With harmonic transition-state theory on RPBE//rev-vdW-DF2, we obtain for MoO2F2* → MoO2F* + F* on Mo(110) already carrying 10.7 × 10¹⁴ NH/cm² (1.12 nm² of surface per periodic cell) (remark: the barrier may be too high, as the path starts above the reactants' lowest state; the layer rearranges into a higher form than its reference, and a lower one may exist; may be too fast, as any rise to the separated fragments isn't counted) a log10 of the reaction probability per collision from the gas (300 °C, if the layer doesn't block it) of -6.1.

Calculations on HCOOH* → HCOO* + H* on Ru(0001) already carrying 5.9 × 10¹⁴ CH3/cm² (1.02 nm² of surface per periodic cell) with harmonic transition-state theory on optB88-vdW//rev-vdW-DF2 (remark: the same calculation in rev-vdW-DF2 missed its lab check on clean surfaces' barriers; any barrier to entering the layer is left out) yield a log10 of the reaction probability per collision from the gas (300 °C, if the layer doesn't block it) of 0.0.

Calculations on MoI4* → MoI3* + I* on Si-terminated tetragonal MoSi2(112) with 16.9 preadsorbed Si atoms/nm² (1.24 nm² of surface per periodic cell) with harmonic transition-state theory on optB88-vdW//rev-vdW-DF2 (remark: the same calculation in rev-vdW-DF2 missed its lab check on clean surfaces' barriers; the layer has a lower arrangement that the search missed; the surface itself rearranges; counts from the reactant's rearranged layer; may be too fast, as any rise to the separated fragments isn't counted) yield a log10 of the reaction probability per collision from the gas (300 °C) of 0.0.

With harmonic transition-state theory on RPBE//rev-vdW-DF2, we obtain for the reaction chd* → cyclo[CH2CHCHCHCHCH]* + H* on Rh(111) precovered with 1.3 hfac per nm² (1.57 nm² cell, chd: 1,3-cyclohexadiene, hfac: hexafluoroacetylacetonate) (remark: any barrier to entering the layer is left out; may be too fast, as any rise to the separated fragments isn't counted) a log10 of the reaction probability per collision from the gas (300 °C, if the layer doesn't block it) of -0.8.

With harmonic transition-state theory on rev-vdW-DF2, we obtain for Co(CO)4* → Co(CO)3* + CO* on CO-precovered (3.4 nm⁻²) Co/Si-terminated CoSi(100) (1.17 nm² of surface per periodic cell) (remark: this method missed its lab check on clean surfaces' barriers; only an estimate, as no saddle converged; may be too fast, as any rise to the separated fragments isn't counted) a log10 of the reaction probability per collision from the gas (300 °C, if the layer doesn't block it) of 0.0.

Calculations on the reaction Ir(CH2CHCH2)(CO)3* → Ir(CH2CHCH)(CO)3* + H* on Ir(211) precovered with 7.7 CO per nm² (1.82 nm² cell) with harmonic transition-state theory on r2SCAN+rVV10//rev-vdW-DF2 (remark: the same calculation in rev-vdW-DF2 missed its lab check on clean surfaces' barriers; only an estimate, as no saddle converged; may be too fast, as any rise to the separated fragments isn't counted) yield a log10 of the reaction probability per collision from the gas (300 °C, if the layer doesn't block it) of 0.0.

Calculations on the reaction EtCpH* → (EtCp)* + H* on Ni/Si-terminated NiSi(111) precovered with 1.9 (EtCp) per nm² (1.54 nm² cell, EtCpH: 1-ethylcyclopentadiene) with harmonic transition-state theory on rev-vdW-DF2 (remark: this method missed its lab check on clean surfaces' barriers; any barrier to entering the layer is left out) yield a log10 of the reaction probability per collision from the gas (300 °C, if the layer doesn't block it) of 0.0.

With harmonic transition-state theory on RPBE//rev-vdW-DF2, we obtain for the surface reaction Si2Cl6(ad) → SiCl2SiCl3(ad) + Cl(ad) on the Si termination of C54-TiSi2(111) in the presence of 13.2 preadsorbed F atoms per nm² (1.36 nm² of surface per periodic cell) (remark: the layer has a lower arrangement that the search missed; the surface itself rearranges; counts from the reactant's rearranged layer; the top may be too high, as its layer is in a higher form than the reactant's; the search may have missed a lower arrangement of the layer; may include a further rebuilding of the surface; the layer is metastable; the barrier may be too low, as DFT didn't follow the whole path; may be too fast, as any rise to the separated fragments isn't counted) a log10 of the reaction probability per collision from the gas (300 °C, if the layer doesn't block it) of -20.7.

Calculations on the surface reaction Al(CH3)2Cl(a) → Al(CH3)Cl(a) + CH3(a) on Al-terminated Al3Ta(110) with Ta preadsorbed at 17.9 atoms nm⁻² (1.4 nm² of surface per periodic cell) with harmonic transition-state theory on RPBE//rev-vdW-DF2 (remark: no saddle, as the path falls straight to the products; may be too fast, as any rise to the separated fragments isn't counted; further bonds break past the saddle) yield a log10 of the reaction probability per collision from the gas (300 °C) of 0.0.

With harmonic transition-state theory on r2SCAN+rVV10//rev-vdW-DF2, we obtain for the decomposition of HBr* to Br* and H* on the (110) surface of Al3Ti, Al-terminated and precovered with 8.6 Br per nm² (1.4 nm² of surface per periodic cell) (remark: the same calculation in rev-vdW-DF2 missed its lab check on clean surfaces' barriers; the layer has a lower arrangement that the search missed; the surface itself rearranges; counts from the reactant's rearranged layer; may include a further rebuilding of the surface) a log10 of the reaction probability per collision from the gas (300 °C, if the layer doesn't block it) of -8.9.